Calculated properties

Formula  Space group  System  Functional  Remark  Result
bare Cu(100)  -  surface Cu atom (bonded to 8 Cu, and to Zr of the adsorbate; 0.3 Å below the adsorbate-free surface's top heavy atom) beside intact adsorbed ZrCl4, coverage 0.99 per nm²  r²SCAN+rVV10  -  shortest Cu-Cu bond distance 2.36 Å; maximum Cu–Cu bond length 2.52 Å; d(Cu–Zr_ads) 2.42 Å
C on Si's site near the interface of nitrided SiO2 on the polar faces of 4H-SiC  -  1.1 Å into the 4H-SiC from interface 2, the C face, (000-1), of 4H-SiC against nitrided SiO2, at a site bonded to 2 C + 2 N  HSE06 hybrid DFT  one site in one model; includes a wider rearrangement of the stack; its rebonding leaves an atom further out short of a bond; not converged with the cell's size; this method missed its lab check  +2/+1 CTL referenced to the 4H-SiC VBM 0.87 eV; energy of the 4H-SiC CBM above the +2/+1 transition level 2.26 eV; E(+2/+1) − EV, with EV of amorphous SiO2 3.15 eV; (+2/+1) charge transition level below the CBM of amorphous SiO2 4.32 eV
a-In-Ga-O (cation ratio In:Ga = 2:1)  -  O atom (neighbours In at 2.02 Å (which has 5 O), In at 2.05 Å (5 O), In at 2.19 Å (6 O); 2.14 Å from the defect) at an O vacancy (charge +2; the missing O was bonded to 4 In; nearest metals In at 2.3 Å, In at 2.3 Å, In at 2.5 Å, In at 2.7 Å and Ga at 3.8 Å)  r²SCAN with a full core hole  such values missed their lab check; a learned potential made the glass  O K-edge XAS onset shift vs. the same atom in the defect-free structure -0.97 eV; O K-edge absorption centroid shift relative to the same atom without the defect -0.10 eV
gaseous SbI2  -  name: antimony diiodide  G0W0@ωB97X-D3(BJ)//ωB97X-D3(BJ)  not checked against measurements  electron binding energy of occupied level 7, numbered downward from the highest with degenerate levels taken together 11.9 eV; electron binding energy of occupied level 8, numbered downward from the highest with degenerate levels taken together 16.5 eV; electron binding energy of occupied level 9, numbered downward from the highest with degenerate levels taken together 17.3 eV; electron binding energy of occupied level 10, numbered downward from the highest with degenerate levels taken together 21.1 eV; electron binding energy of occupied level 11, numbered downward from the highest with degenerate levels taken together 21.9 eV
amorphous In-Ga-Zn oxide (In:Ga:Zn = 3:2:1)  -  O atom (bonded to 1 In and 2 Ga at 1.83 to 2.12 Å), defect-free, quenched sample 6  HSE06 on r²SCAN geometries  such values missed their lab check; a learned potential made the glass  ¹⁷O QCC (C_Q) 5.30 MHz
amorphous In-Ga-Zn oxide (In:Ga:Zn = 1:3:2)  -  Ga atom (bonded to 4 O at 1.82 to 1.86 Å) (the 3rd highest in coupling of 3 such), defect-free, quenched sample 8  r2SCAN meta-GGA  such values missed their lab check; a learned potential made the glass  ⁷¹Ga quadrupole coupling C_Q (eQV_zz/h) -8.9 MHz; EFG asymmetry parameter η 0.30
a-In-Zn-O (cation ratio In:Zn = 2:1)  -  96 O atoms, melt-quench model no. 8, without defects  r2SCAN meta-GGA  not checked against measurements; a learned potential made the glass  σ of the initial-state O 1s CLS over atoms 0.36 eV; most negative initial-state O 1s XPS chemical shift from the mean binding energy -0.88 eV; maximum initial-state O 1s binding-energy shift relative to the mean over these atoms 0.82 eV
H2F3⁻ attack on a Si(CH3)2(NH2)-NHSiH3 cluster representing SiCN with Si–N bond rupture in aqueous medium  -  3 added explicit waters, c(etchant) = 1 mol/L, along the associative path  PBE0-D3(BJ)/SMD//B3LYP-D4  this method missed its lab check  complexation free energy at 25 °C (reactant complex minus separated reactants) -9.6 kJ mol⁻¹; ΔG at 25 °C from the separated reactants to the first transition state (Si–F bond formation with hydrogen transfer) 24.2 kJ mol⁻¹; relative free energy ΔG of the adduct IM1 at 25 °C (separated reactants taken as zero) -14.5 kJ mol⁻¹; Gibbs free energy of the second transition state (H transfer) relative to the separated reactants at 25 °C 15.5 kJ mol⁻¹; G(INT2, adduct) − G(separated reactants) at 25 °C -4.8 kJ mol⁻¹; relative Gibbs energy of the third transition state (Si-F bond formation, 25 °C, separated reactants = 0) 34.5 kJ mol⁻¹
Al/P co-doped tetragonal HfO2 (P42/nmc) with 3.12% Al and 3.12% P on the cation sites  -  fully relaxed Hf30AlPO64 supercell, one special quasi-random structure  HSE06 hybrid DFT  not checked against measurements; the tetragonal cell is distorted, and is tetragonal only on average  ε∞ (mean) 4.35
I elimination from adsorbed TaI5 to adsorbed TaI4 on Al-terminated Al3Ta(110) already carrying 5.7 I/nm²  -  surface cell area 1.4 nm²  RPBE//rev-vdW-DF2  the layer rearranges into a higher form than its reference, and a lower one may exist; any barrier to entering the layer is left out; no saddle was found on the path  apparent barrier along the proposed path, referenced to the gas-phase reactant 1.13 eV
Ge-I  -  carbon–bismuth defect pair (C_Ge–Bi_Ge), at the measured lattice, charge 0, spin 1/2, about C3v symmetry, nucleus: Ge with 3 Ge at 2.43 Å and 1 Bi at 2.72 Å, 4.47 Å from the atom with the most spin, mean of 3 alike  HSE06 hybrid DFT  -  Voronoi atomic spin population ρ 0.081 electrons; integrated s spin density inside the atomic PAW sphere 0.006 electrons; local p-channel spin population (PAW-sphere projection) 0.036 electrons
a-In-Zn-O (cation ratio In:Zn = 1:1)  -  O atom (neighbours Zn at 1.93 Å (which has 4 O), Zn at 1.95 Å (4 O), Zn at 2.17 Å (4 O), In at 2.20 Å (5 O); 2.61 Å from the defect) at an O vacancy (charge +2; the missing O was bonded to 1 In and 3 Zn; nearest metals In at 1.9 Å, Zn at 2.2 Å, Zn at 2.6 Å, Zn at 3.0 Å and Zn at 3.3 Å)  r2SCAN meta-GGA  not checked against measurements; a learned potential made the glass; includes a lasting rearrangement of the glass; without the cell's charged background, about 0.2 eV higher per unit of positive charge; with the core hole its sign may differ  O 1s binding energy shift in the initial-state approximation, relative to the O mean in the pristine film 0.17 eV; defect-induced initial-state shift in the O 1s binding energy of the same atom 0.67 eV
Ru2Al3  I4/mmm  interstitial phosphorus atom (P_i), most favorable position, P surrounded by 2 Al and 4 Ru atoms  r2SCAN meta-GGA  -  partial charge on phosphorus from Bader analysis -1.04 e; P Bader volume 14.6 Å3
hexagonal GeO2  -  hydrogen–hafnium defect pair (H_i–Hf_Ge), global-minimum configuration found for each charge state  DD-r²SCAN  not checked against measurements  lowest eigenvalue of the elastic dipole tensor in charge state +1, with the Fermi level at the VBM (positive for lattice expansion) 0.5 eV; elastic dipole P_mid (intermediate eigenvalue, positive for outward expansion of the crystal), charge +1, EF = VBM 3.1 eV; maximum principal elastic dipole, charge +1, EF − E_VBM = 0 (positive for expansion) 6.4 eV
solution-phase oxidation of the Si-Si linkage of SiH3-SiH3 (a molecular cluster representing silicon) by HO2⁻ in water  -  1 additional explicit water molecule(s), etchant 1 mol/L, stepwise oxidation  ωB97M-V/SMD//B3LYP-D4  this method missed its lab check; with so few waters the barrier may be far off  Δ‡G at 25 °C (greatest increase from the reactants or any preceding local minimum) 37.7 kJ mol⁻¹; log10 k (Eyring, per bond, k in s⁻¹, 25 °C, 1 M etchant) 6.2; base-10 logarithm of the second-order rate constant per bond in L/(mol·s) from the Eyring equation at 25 °C and infinite dilution 6.2
BCl3 adsorbed on OH-terminated amorphous Ta2O5 (4.7 OH nm⁻²)  -  adsorbed as the whole molecule, 0.79 per square nanometre  r²SCAN+rVV10  not checked against measurements; one small patch, and a learned potential made the glass; the surface is metastable, as it has a lower form  adsorption energy E_ads (negative = exothermic) -1.66 eV
amorphous In-Zn oxide (In:Zn = 5:1)  -  O atom (neighbours Zn at 1.92 Å (which has 4 O), In at 2.08 Å (5 O), In at 2.26 Å (6 O); 2.75 Å from the defect) at an O vacancy with one H 2.6 Å away (charge 0; as H on metal; the missing O was bonded to 3 In; the metals nearest to the vacant site are In at 2.0 Å, In at 2.1 Å, In at 2.3 Å, Zn at 3.3 Å and Zn at 3.3 Å)  LAK on r²SCAN geometries  a learned potential made the glass; it may ionize in a larger cell; this form is never the stable one in HSE06  local s spin magnetization inside the PAW sphere 0.006 electrons; l = 1 projected spin population in the atom's PAW augmentation sphere 0.059 electrons
the reaction Ir(CH2CHCH2)3* → Ir(CH2CHCH2)2(CH2CHCH)* + H* on Ir(211) precovered with 7.7 CO per nm²  -  1.82 nm² cell  RPBE//rev-vdW-DF2  the reactant is unbound in this method, so this means little  forward activation barrier from the adsorbed reactant 0.94 eV
gas-phase dissociative electron attachment e⁻ + SbCl2(OiPr) → SbCl2⁻ + OiPr  -  -  CCSD(T)//ωB97X-D3(BJ)  not checked against measurements; a ground state's spin is unsure  thermodynamic threshold (T = 0 K) 1.45 eV
4H-SiC  P63mc  interstitial Pt, 4H polytype, charge +1, spin 1/2, about C1 symmetry, nucleus: Si with 4 C at 1.85 to 1.93 Å and 1 Pt at 2.53 Å, 1.87 Å from the atom with the most spin  PBEsol on HSE06 geometries  -  Voronoi atomic spin population ρ 0.013 electrons
sinoite (Si2N2O)  -  boron–aluminum defect pair (B_Si–Al_Si), charge +1, spin 3/2, about C1 symmetry, nucleus: Al with 1 O at 1.67 Å and 3 N at 1.79 to 1.90 Å, part of the defect, 1.89 Å from the atom with the most spin  r²SCAN on HSE06 geometries  -  ²⁷Al quadrupolar coupling constant -9.43 MHz; Voronoi atomic spin population ρ -0.008 electrons
Si-O bond cleavage in Si(OH)3-OH by HF2⁻ in aqueous solution  -  2 added explicit waters, c(etchant) = 1 mol/L, along the associative path  ωB97M-V/SMD//B3LYP-D4  this method missed its lab check  contribution of the gas-phase electronic energy to Δ‡G at T = 25 °C -92.1 kJ mol⁻¹; contribution of implicit solvation to the free energy of activation at 25 °C 75.7 kJ mol⁻¹; ZPE contribution to ΔG‡ at 25 °C 11.6 kJ mol⁻¹; thermal enthalpy contribution to ΔG‡ at 25 °C 0.9 kJ mol⁻¹; ΔG‡ − ΔH‡ at 25 °C (entropic term, −TΔS‡) 45.6 kJ mol⁻¹
HfSi2  Cmcm  free-standing (110) slab, 0.47 nm thick,, atomic layers: 8, termination: Si on both faces, as-cut spacing to next Si layer: 0.38 Å, temperature: 300 K, transport direction: [1-10]  RPBE on rescaled r²SCAN geometries  not checked against measurements  ballistic electrical conductance per unit width with a rigid -0.2 eV shift of the Fermi level 2.25 G₀/nm; ballistic electrical conductance per unit width with a rigid -0.1 eV shift of the Fermi level 2.08 G₀/nm; ballistic electrical conductance per unit width with a rigid +0.1 eV shift of the Fermi level 2.08 G₀/nm; ballistic electrical conductance per unit width with a rigid +0.2 eV shift of the Fermi level 2.41 G₀/nm
clean a-Al2O3 slab  -  N atom (in C4H12NSi; bonded to 2 C and Si, and to Al of the surface) of reacted SiMe3(NMe2) (split into C4H12NSi (on Al and O) and CH3 (on Al)), areal coverage of 0.90 per square nanometer  r²SCAN ΔSCF on r²SCAN+rVV10 geometries  its lab check passed, but had no case like this; one small patch, and a learned potential made the glass; other products may be lower  binding energy Eb of the nitrogen 1s level with respect to the vacuum level of the surface without adsorbates (calibrated to one measured line) 405.16 eV